Formula	Symmetry	Method	Remark	Result
hafnium triselenide (10-1)/yttrium oxyfluoride (0001) stack	-	r2SCAN+rVV10 with HSE06 band edges	-	VBM of the film relative to the substrate 3.04 eV; CBM of the film relative to the substrate -2.79 eV
Sc8ZrN6	R-3, No. 148	DFT (r2SCAN)	the crystal is unstable	energy released on reaction with solid Cu 1.96 eV per Cu atom